First-principles data

Rh (rhodium) (space group Fm-3m), stretched along [111], otherwise unconstrained
functional: DFT-r2SCAN
remark: not checked against measurements; run without spin, though a magnetic state lies lower at the highest stress; approximate; only a few wavevectors were tested
true stress at the onset of the first instability (soft phonon mode): 30.0 GPa
tensile engineering strain at first instability: 9.0 %

a-HfO2 (6.7 OH/nm²), reaction O-H* + Hf(NMe2)4 → O-Hf(NMe2)3* + HNMe2 (Hf(NMe2)4 = tetrakis(dimethylamido)hafnium) at a full inhibitor layer of pivalic acid (bound by tBuCOOH + OH* → C5H9O2* + H2O; 3.3 per nm²), A = 1.19 nm², P = 10 Pa
functional: transition-state theory on ωB97M-V//r2SCAN+rVV10
remark: not checked against measurements; a surface atom is drawn up, over an unknown barrier; an unconfirmed saddle; one patch of a glass that a learned potential made; with estimated vibrations
Arrhenius activation energy of the reaction from the adsorbed state at 250 °C: 2.62 eV
log10[k(250 °C)/s⁻¹] for the adsorbed precursor state reacting: -15.4
log10 kr (reverse reaction, kr in s⁻¹) at 250 °C: 5.8
lg of the reactive collision probability at the surface at 250 °C: -28.6

bare TiN(100), reaction [C6H6N]* + Zr(NMe2)4 → NMe2* + [C6H6N]Zr(NMe2)3 (Zr(NMe2)4 = tetrakis(dimethylamido)zirconium) at a full inhibitor layer of aniline (bound by aniline → C6H6N* + ½ H2; 4.5 per nm²), 1.78 nm² cell, gas at 10 Pa
functional: transition-state theory on rev-vdW-DF2//r2SCAN+rVV10
remark: not checked against measurements; from a constrained structure, not a true saddle; its electronic state is in doubt; the final products' energy is unknown; with estimated vibrations
log10 of the net rate per site in s⁻¹ at 150 °C, ignoring competing reactions: -53.3
log10 of the net rate per site in s⁻¹ at 250 °C, ignoring competing reactions: -44.6
log10 of the net rate per site in s⁻¹ at 350 °C, ignoring competing reactions: -38.6

ferroelectric orthorhombic zirconia, ruthenium at the zirconium position (RuZr)
functional: r2SCAN with HSE06 band edges
minimum stable charge state: -4 e

amorphous indium gallium zinc oxide with an atomic ratio of In:Ga:Zn = 1:1:2, Ga atom (neighbours O at 1.88, 1.93, 1.93 and 2.07 Å; nearest metal Zn at 2.81 Å; 1.76 Å from the defect) at an O vacancy (charge +1; the missing O was bonded to 2 Ga and 1 Zn; nearest metals Ga at 1.5 Å, Ga at 1.8 Å, Zn at 2.0 Å, In at 3.2 Å and Zn at 3.2 Å)
functional: HSE06 on r2SCAN geometries
remark: not checked against measurements; a learned potential made the glass; the structure isn't a minimum in HSE06; this method's Ga and In couplings were 30 to 70% too small in two measured radicals; the isotropic part lacks core polarization; this form is never the stable one in HSE06
isotropic ⁶⁹Ga hyperfine interaction A_iso: 403 MHz
⁶⁹Ga hyperfine tensor eigenvalue closest to zero: 365 MHz
intermediate-magnitude ⁶⁹Ga A-tensor principal component: 366 MHz
largest-magnitude principal component of the gallium-69 hyperfine interaction: 478 MHz

gas-phase ion-pair formation e⁻ + NEtMe → CH3NCHCH3⁺ + H⁻ + e⁻, parent molecule: ethylmethylaminyl radical
functional: PBE0-D3(BJ)//ωB97X-D3(BJ)
remark: not checked against measurements
thermochemical onset at 0 K: 9.26 eV

rutile TiO2 with 1 Hf for Ti in 8 formula units, (110) film at +2% biaxial strain, space group Cm, the ideal rutile cell's axes a ≤ b
functional: DFT (LDA)
remark: the same calculation in PBEsol on the r2SCAN+rVV10 structure missed its lab check; for one orientation of the dopants; its symmetry isn't settled
electronic contribution to the permittivity along a: 6.58
ε∞ (E ∥ b): 6.58
clamped-ion dielectric constant in the c direction: 7.91

argutite (germanium dioxide), complex formed by a vacancy on the oxygen sublattice and a vacancy on the germanium sublattice (VO–VGe), charge -1, spin 1/2, about Cs symmetry, nucleus: Ge with 6 O at 1.75 to 1.99 Å, 4.3 Å from the atom with the most spin
functional: DFT-HSE06
germanium-73 quadrupole coupling constant (QCC): 25.4 MHz
ηQ: 0.79
integrated spin magnetization in the atom's Voronoi volume: -0.001 electrons

clean Ru(0001), reaction [CH3O3S]* + Ru(tmm)(CO)3 → [CH3O3S]Ru(tmm)(CO)2* + CO (Ru(tmm)(CO)3 = tricarbonyl(trimethylenemethane)ruthenium) at a full inhibitor layer of methanesulfonic acid (bound by MeSO3H → CH3SO3* + ½ H2; 5.7 per nm²), slab cell with a surface area of 1.57 nm²
functional: r2SCAN+rVV10
remark: not checked against measurements; an unconfirmed saddle
ETS relative to the separated reactants: 1.20 eV
activation barrier from the adsorbed state: 1.61 eV

surface reaction SiF2CH3_ads → CH3_ads + SiF2_ads at the Co/Si-terminated (100) surface of CoSi
functional: optB88-vdW//rev-vdW-DF2
remark: not checked against measurements
ΔE of reaction with adsorbates at infinite separation: 0.39 eV

w-AlN with 12.5% of the cation sites occupied by Mg and 12.5% by Hf (dopants in fully substituted c-axis columns), unstrained Al36Mg6Hf6N48 supercell
functional: r2SCAN+rVV10
volume/cation: 22.21 Å³
axial ratio: 1.557
average internal cell parameter u, in units of c: 0.3914

interstitial O in amorphous InGaZnO4 (cooled at 3 K/ps), at a site where it rests at charge 0 as a peroxide ion, with O bonded to Ga at 1.93 Å, Ga at 1.94 Å, and O bonded to In at 2.25 Å, Zn at 2.38 Å
functional: HISS
remark: a learned potential made the glass; not checked against measurements, and a related check on crystals missed; a single hole may be bound too weakly; one site in one model
effective correlation energy U: -0.72 eV

conversion of surface-bound Zn(C2H5)2 and MoO2I2 into surface-bound Zn(C2H5)2I and MoO2I on Mo(110)
functional: harmonic transition-state theory on r2SCAN+rVV10//rev-vdW-DF2
remark: the same calculation in rev-vdW-DF2 missed its lab check on barriers; only an estimate, as no saddle converged; a reactant or product has no intact minimum
log10 of the forward rate coefficient in s⁻¹ per surface site at 200 °C, for unit coverages of the reactants: 0.8
log10 of the forward rate coefficient in s⁻¹ per surface site at 300 °C, for unit coverages of the reactants: 2.7
log10 of the forward rate coefficient in s⁻¹ per surface site at 400 °C, for unit coverages of the reactants: 4.1

gaseous S2F2, name: disulfur difluoride
functional: CCSD(T)//ωB97X-D3(BJ)
remark: not checked against measurements
VDE (anion): 3.09 eV

the gas-phase reaction SbH2(NMe2) → SbH2 + NMe2
functional: ωB97M(2)//PBE0-D3(BJ)
remark: not checked against measurements
reaction enthalpy for bond cleavage at 298 K: 211.4 kJ mol⁻¹

In4AsP3 (space group P-43m), Sb on P's site, an ordered alloy, with the pure elements as reservoirs
functional: DFT-HSE06
remark: not checked against measurements
formation energy (EF = Eg/2): 0.57 eV
most stable charge state with the Fermi level at midgap: 0.00 e
formation energy (charge 0, Fermi level at VBM): 0.57 eV

gas-phase reaction BMe2(StBu) → BMe2 + StBu
functional: CCSD(T)//PBE0-D3(BJ)
remark: not checked against measurements
reaction enthalpy for bond cleavage at 298 K: 438.0 kJ mol⁻¹

C40 TaSi2 (space group P6222)
functional: DFT-PBEsol
remark: not checked against measurements
areal ballistic conductance for transport normal to the (0001) plane: 0.355 ×10¹⁵ S/m²
areal ballistic conductance for transport normal to the (10-10) plane: 0.371 ×10¹⁵ S/m²
areal ballistic conductance for transport normal to the (11-20) plane: 0.383 ×10¹⁵ S/m²
areal ballistic conductance for transport normal to the (10-11) plane: 0.396 ×10¹⁵ S/m²
average Sharvin conductance per unit area over all plane orientations: 0.388 ×10¹⁵ S/m²

reaction Rh(C2H4)* → Rh* + C2H4* on Si-terminated MnP-type RhSi(011) (axes b < a < c)
functional: harmonic transition-state theory on rev-vdW-DF2
remark: this method missed its lab check on barriers
log10 kf(200 °C) in s⁻¹: -0.7
log10 kf(300 °C) in s⁻¹: 1.5
log10 kf(400 °C) in s⁻¹: 3.1
lg(k_rev/s⁻¹) at 300 °C, site-normalised, unit coverages: 7.2

clean W(110), tetrakis(dimethylamido)hafnium adsorbed on a full inhibitor layer of N,N-dimethylaniline (bound by PhNMe2 → C8H10N* + ½ H2; 2.0 per nm²), A = 1.48 nm², P = 10 Pa
functional: transition-state theory on rev-vdW-DF2//r2SCAN+rVV10
remark: not checked against measurements; with estimated vibrations
log10(equilibrium coverage) of the molecularly adsorbed species at 250 °C, as a fraction of sites and with reactions neglected: -8.8

amorphous ternary oxide containing indium and zinc in a mole ratio of 1 to 3, Zn atom (bonded to 3 O; to 4 O without the defect; 2.29 Å from the defect) at an O vacancy (charge 0; the missing O was bonded to 4 Zn; nearest metals Zn at 1.5 Å, Zn at 1.9 Å, Zn at 2.2 Å, Zn at 2.3 Å and Zn at 3.3 Å)
functional: LAK on r2SCAN geometries
remark: such values missed their lab check; a learned potential made the glass; includes a lasting rearrangement of the glass
⁶⁷Zn quadrupole coupling C_Q (eQV_zz/h): 46.6 MHz

fluorinated β-Ga2O3(010) with 11.6 F/nm², ligand transfer F* + AlCl2(CH3) → Cl* + AlFCl(CH3), which hands Cl to a top Ga atom (originally bonded to 3 F and 2 O), A = 1.37 nm² per surface cell
functional: HSE06-D3(BJ)//r2SCAN+rVV10
remark: not checked against measurements; the surface is metastable, as it has a lower form
reactant adsorption energy before reaction (negative means binding): -2.54 eV
ΔE_rxn (separated reactants → separated products): -0.70 eV
energy of reaction from the isolated reactants to the adsorbed products, without desorption: -2.54 eV
energy change on desorption of the gaseous product: 1.85 eV

amorphous indium gallium zinc oxide with an atomic ratio of In:Ga:Zn = 1:4:1, H on metal at an O vacancy holding two H (charge 0)
functional: LAK on r2SCAN geometries
remark: such values missed their lab check, which had only other elements; a learned potential made the glass
mean abs(C_Q) for ²H over 4 sites: 0.083 MHz
minimum magnitude of the ²H quadrupolar coupling constant C_Q over 4 sites: 0.072 MHz
upper end of the range of ²H C_Q magnitudes at 4 sites: 0.100 MHz
1σ variation over 4 sites in the unsigned ²H NMR quadrupolar coupling C_Q: 0.013 MHz

silicon-I, complex formed by a vacancy and substitutional sulfur (VSi–SSi), charge -1, spin 1/2, about Cs symmetry, nucleus: S with 3 Si at 2.31 Å, part of the defect, 3.76 Å from the atom with the most spin
functional: PBEsol on HSE06 geometries
remark: not a gapped ground state in this method; sensitive to the k-mesh
³³S quadrupolar coupling constant CQ: 22.5 MHz
integrated spin magnetization in the atom's Voronoi volume: 0.018 electrons